According to r²SCAN+rVV10, a top Hf atom (originally bonded to 4 O and 3 Cl) carrying 2 N2H4 on chlorinated m-HfO2(-111) with 9.2 Cl/nm² (1.31 nm² cell) (remark: includes the strain of a crowded layer) has a Bader charge of the Hf atom of 2.49 e, a total Bader charge of the ligands of 0.25 e, an outward displacement of the Hf atom of 3.63 Å, a length of the Hf atom's shortest bond to the surface of 2.54 Å and a number of the Hf atom's remaining bonds to the surface of 3.
According to r²SCAN, substitutional Al on the Si site in orthorhombic TiSi2 in Fddd (with a the shortest axis and c the longest) has a relaxation volume (192-site supercell) of 3.8 Å³, a distance from the defect atom to the nearest Si atom of 2.55 Å and a Bader charge of the Al defect atom of 0.98 e.
At the transition-state theory on optB88-vdW//r²SCAN+rVV10 level, the reaction N-[C3H7Cl2Si]* + Ru(EtCp)2 → N-Ru(EtCp)* + [C3H7Cl2Si]EtCp (Ru(EtCp)2 = bis(ethylcyclopentadienyl)ruthenium) at a full inhibitor layer of trichloro(propyl)silane (bound by Si(nPr)Cl3 + H* → SiC3H7Cl2* + HCl; 2.6 per nm²), less one molecule per cell, on a-Si3N4 with 4.3 NH2/nm² and 4.3 NH/nm² (1.16 nm² cell, gas at 10 Pa) (remark: not checked against measurements; a spectator ligand has slipped on or left its metal; from a constrained structure, not a true saddle; its edge-sharing tetrahedra may be unusually reactive; one patch of a glass that a learned potential made; the separated products may be too high; the slab has a lower form; with estimated vibrations) shows a log10 of the net rate per site in s⁻¹, ignoring competing reactions (150 °C) of -33.0, a log10 of the net rate per site in s⁻¹, ignoring competing reactions (250 °C) of -26.9 and a log10 of the net rate per site in s⁻¹, ignoring competing reactions (350 °C) of -22.8.
At the HSE06 + Boltzmann transport with a constant mean free path level, tetragonal ReGa3 in P4_2/mnm (r2SCAN structure) (remark: the same calculation in r2SCAN missed its lab check) shows an ordinary weak-field Hall coefficient at 295 K (negative if electron-like) (field along a) of 4.60 ×10⁻¹⁰ m³/C, an ordinary weak-field Hall coefficient at 295 K (negative if electron-like) (field along c) of -24.7 ×10⁻¹⁰ m³/C and an ordinary weak-field Hall coefficient at 295 K (negative if electron-like) (averaged over directions) of -5.15 ×10⁻¹⁰ m³/C.
According to r²SCAN on r²SCAN+rVV10 geometries, a surface Cu atom (bonded to 9 Cu, and to Cl of the adsorbate; level with the adsorbate-free surface's top heavy atom; one of 6 alike) beside the adsorbed product of the step MoOCl4 → MoOCl3* + Cl* on clean Cu(111) surface (coverage 1.14 per nm²) (remark: may be in another magnetic state; the product may have lower forms) has a Bader charge of Cu (ground state) of 0.13 e, a Bader charge of Cu (with the core hole, counting its charge) of 0.63 e and a range of the initial-state Cu 2p3/2 shifts over the like atoms (highest less lowest) of 0.28 eV.
At the HSE06 on r²SCAN geometries level, an O atom (bonded to 1 In, 1 Ga and 1 Zn; to 1 In, 1 Ga and 2 Zn without the defect; 2.49 Å from the defect) at an O vacancy (charge +2; the missing O was bonded to 2 In and 1 Ga; nearest metals In at 2.4 Å, In at 2.5 Å, Ga at 2.9 Å, Ga at 3.0 Å and Zn at 3.1 Å) in amorphous InGaZnO4 of low density (5.53 g/cm³) (remark: such values missed their lab check; a learned potential made the glass) shows a quadrupole coupling C_Q of ¹⁷O of 4.58 MHz.
According to r²SCAN+rVV10, wurtzite Al0.67Sc0.33N with Ga on 16.7% of the cation sites ((0001) film at -1% biaxial strain, one quasi-random Al24Sc16Ga8N48 cell) (remark: not checked against measurements) has a lattice constant a of 3.237 Å and a lattice constant c of 5.108 Å.
According to r²SCAN+rVV10, polar orthorhombic (Pca21) ZrO2 with Si on 6.25% of the cation sites, with the dopants filling adjacent cation planes in turn, normal to the polar phase's c axis (stress-free, Zr30Si2O64 cell, uniform polarization reversal with oxygen crossing the cation planes, through Pbcm) (remark: not checked against measurements) has a switching barrier of 148.4 meV per formula unit, an energy of the reversed state relative to the start, with the dopants left in place of 0.0 meV per formula unit and a spontaneous polarization (half the charge switched along c) of 73.0 μC/cm².
At the HSE level, N occupying the oxygen site in amorphous 2:2:1 In-Ga-Zn oxide (at an O site originally bonded to Ga at 1.79 Å, In at 2.10 Å, In at 2.12 Å, Fermi level at the conduction band minimum, against ½N2 and ½O2) (remark: a learned potential made the glass; not checked against measurements, and a related check on crystals missed; one site in one model) shows a formation energy (charge +1) of 6.27 eV and a formation energy (charge -1) of 4.05 eV.
According to r²SCAN molecular dynamics, the recoil ejection of SiHCl2 from the surface of Si(100)-(2×1), with one H on each dimer atom, then modified (added HCl: 2.5 per nm²) (kick along the outward normal to the group SiHCl2 as a whole, which has 1 Si-Si bond to the surface and whose Si lies 1.08 Å below the highest atom, 1.18 nm² cell at 0 K, one trajectory after a recoil of 4.356 eV) has a kinetic energy of the SiHCl2 along the normal (at 18.39 fs) of 3.69 eV, a kinetic energy of the SiHCl2 along the normal (at 38.19 fs) of 2.70 eV, a kinetic energy of the SiHCl2 along the normal (at 62.39 fs) of 1.73 eV, a kinetic energy of the SiHCl2 along the normal (at 95.39 fs) of 0.84 eV and a kinetic energy of the SiHCl2 along the normal (at 152.59 fs) of 0.18 eV.
At the ωB97M-V//ωB97X-D3(BJ) level, the gas-phase addition RuOF4 + CH3OH → Ru(CH3O)(OH)F4 (remark: not checked against measurements; spin-contaminated) shows an activation enthalpy at 298 K (from separated reactants, triplet path) of 88.0 kJ/mol.
According to harmonic transition-state theory on r²SCAN+rVV10//rev-vdW-DF2, the reaction CHOH* → HCO* + H* on Al-terminated Al3Ti(110) (remark: the same calculation in rev-vdW-DF2 missed its lab check on barriers) has a log10 of the forward rate constant in s⁻¹ (200 °C) of 7.4, a log10 of the forward rate constant in s⁻¹ (300 °C) of 8.3, a log10 of the forward rate constant in s⁻¹ (400 °C) of 8.9 and a log10 of the backward rate constant in s⁻¹ (300 °C, per site at unit coverages) of 2.2.
At the ωB97X-D3(BJ) level, gaseous SeO(OH)⁻ (singlet, anion of: hydroxooxoselenium) shows a harmonic wavenumber (mode 1 of 6 in ascending order) of 235 cm-1, a harmonic wavenumber (mode 2 of 6 in ascending order) of 353 cm-1, a harmonic wavenumber (mode 3 of 6 in ascending order) of 548 cm-1, a harmonic wavenumber (mode 4 of 6 in ascending order) of 841 cm-1, a harmonic wavenumber (mode 5 of 6 in ascending order) of 1016 cm-1 and a harmonic wavenumber (mode 6 of 6 in ascending order) of 3861 cm-1.
According to r²SCAN-D4//ωB97X-D3(BJ), the gas-phase dissociative electron attachment e⁻ + WO2(NMe2) → WO(NMe2)⁻ + O (remark: not checked against measurements; a ground state's spin is unsure) has a thermochemical threshold energy at 0 K of 6.85 eV.
At the r²SCAN level, an O atom (bonded to 2 In and 1 Zn; 2.87 Å from the defect) at interstitial H (charge -1; as H on metal; nearest metals Zn at 1.7 Å, Ga at 1.9 Å, Zn at 2.6 Å, Ga at 2.9 Å and In at 3.0 Å) in amorphous mixed oxide of indium, gallium and zinc in the atomic proportions 1:2:1 (remark: such values missed their lab check; a learned potential made the glass; usually not the lowest form at this charge; includes a lasting rearrangement of the glass) shows a quadrupole coupling C_Q of ¹⁷O of 5.52 MHz and a field-gradient asymmetry η of 0.45.
According to DLPNO-CCSD(T)/CBS//B3LYP-D4 plus ωB97M-V/SMD solvation, the aqueous cleavage of the Si-H bond of Si(SiH3)3-H (a cluster model of silicon) by water (helped by F⁻) (3 further explicit waters, etchant at 1 mol/L, an alternative to the lowest path found, associative path) (remark: this method missed its lab check) has a Gibbs energy barrier at 25 °C (largest rise from the reactants or any minimum reached first) of 161.1 kJ/mol.
According to PBE0-D3(BJ)//ωB97X-D3(BJ), the reactant complex of the gas-phase ligand exchange Si(CH3)3(N(CH3)2) + BH3 → SiH(CH3)3 + BH2N(CH3)2 (singlet) (remark: not checked against measurements) has an enthalpy at 298 K relative to the separated reactants of -146.9 kJ/mol.
At the transition-state theory on optB88-vdW//r²SCAN+rVV10 level, the reaction O-H* + BuCN → O-(BuCN·H)* (BuCN = pentanenitrile) on amorphous SiO2 with 4.1 OH per nm² (1.45 nm² cell, gas at 10 Pa) (remark: r2SCAN+rVV10 missed its lab check on sticking probabilities; a lower path may exist; one patch of a glass that a learned potential made; the slab has a lower form) shows a Arrhenius activation energy of the reaction from the adsorbed state (250 °C) of 1.74 eV, a log10 of the rate constant of the reaction from the adsorbed state in s⁻¹ (250 °C) of -4.0, a log10 of the reverse rate constant in s⁻¹ (250 °C) of 6.5 and a log10 of the forward rate per site in s⁻¹, ignoring the reverse reaction (250 °C) of -4.9.
According to rev-vdW-DF2, Ti adatom on a freestanding 2H-WS2 monolayer (remark: the same atoms are lower as another defect; not checked against measurements) has a binding energy of the free neutral atom to the sheet (positive if bound) of 2.23 eV.
According to ωB97M-V//ωB97X-D3(BJ), the gas-phase dissociative ionization e⁻ + Rh(MeCp)(CO)2 → Rh(CO)2⁺ + MeCp + 2 e⁻ (remark: not checked against measurements; a ground state's spin is unsure) has a thermochemical threshold energy at 0 K of 11.35 eV.
At the ωB97X-D3(BJ) level, gaseous SnH2(OH)2⁺ (doublet, cation of: dihydridodihydroxotin) shows a zero-point energy of 1.102 eV, a lowest harmonic wavenumber of 294 cm-1 and a highest harmonic wavenumber of 3771 cm-1.
According to r²SCAN, N-decorated O vacancy near the interface of amorphous Al2O3 on amorphous InGa3Zn2O8 (0.4 Å into the amorphous Al2O3 from interface 2) (remark: one site in one model; a metastable level in HSE06; the same calculation in HSE06 missed its lab check) has a transition level above valence band of amorphous InGa3Zn2O8 (0/-1) of 0.99 eV.
According to optB88-vdW//rev-vdW-DF2, an adlayer of Cp on Co/Si-terminated CoSi2(110) (1.62 nm² cell) (remark: not checked against measurements; the surface itself rearranges) has a mean formation energy per adsorbate (3.1 per nm², against CH4(g) and H2(g)) of 5.29 eV.
At the DD-RSH-CAM level, substitutional Si on the N site in c-BN (remark: this charge state isn't settled) shows a distance from the Si atom to its nearest neighbour, B (charge +3) of 1.82 Å, a displacement of the Si atom from the lattice site (charge +3) of 0.09 Å, a distance from the Si atom to its nearest neighbour, B (charge +2) of 1.88 Å, a displacement of the Si atom from the lattice site (charge +2) of 0.00 Å, a distance from the Si atom to its nearest neighbour, B (charge +1) of 1.81 Å and a displacement of the Si atom from the lattice site (charge +1) of 0.04 Å.